- LiCuSe (lithium copper selenide) [P4/nmm]: DFT (r2SCAN) net magnetic moment 0.0 μB per atom
- MgTiSb2O6 [R3]: r2SCAN+rVV10 net magnetic moment 0.0 μB per atom